| compound | space group | system | functional | result |
|---|---|---|---|---|
| thallium nitrite | P3121 | biaxially strained by -1.2% in the (0001) plane | RS-DDH | calculated band gap 3.68 eV |
| C14H24Ge2 | C2/m | - | DFT (r2SCAN) | calculated smallest direct gap 4.984 eV |
| AgAuMn | I4mm | - | DFT (LDA) | density of states within about 0.2 eV of the Fermi level 0.335 states/eV per atom; mean Fermi velocity 7.218 10⁵ m/s; spin polarisation near the Fermi level -10.47 %; largest spin moment on one atom 3.580 μB |
| Pb4PdPtCa2 | Amm2 | - | PBEsol+DMFT | calculated band gap 0.00 eV |